Computed values

crystal	system	theory	remark	infrared intensity (per cell, field normal to the surface) [km/mol]
α-cristobalite SiO2(101) with 4.9 single silanols per nm²	band of the Hf-H stretch of HfH bonded to two Cl and two O (one mode per cell) at the reacting site after the step O-HfCl3* + H2 → O-HfHCl2* + HCl (earlier: HfCl4 binds at O-H and loses Cl as HCl), 1.6 nm² cell	r²SCAN+rVV10	not checked against measurements; the product may have lower forms	1.6